Simulation summary

We ran HSE06 hybrid DFT on F on O's site next to Hf on Al's site in α-Al2O3 (space group R-3c) (in its lowest form at each charge) (remark: a charge isn't stable at this strain; not checked against measurements) and found that its change in defect formation energy at -2% biaxial strain in the (001) plane for charge state 0 is 1059 meV.